DFT results

## amorphous indium gallium zinc oxide with an atomic ratio of In:Ga:Zn = 1:4:1, Ga atom (bonded to 5 O; to 4 O without the defect; 3.68 Å from the defect) at an O vacancy (charge 0; the missing O was bonded to 3 Ga; nearest metals Ga at 1.4 Å, Ga at 1.7 Å, Ga at 2.0 Å, Ga at 3.3 Å and Ga at 3.7 Å)
HSE06 on r2SCAN geometries results
remark: such values missed their lab check; a learned potential made the glass; includes a lasting rearrangement of the glass
quadrupole coupling C_Q of ⁷¹Ga: -12.2 MHz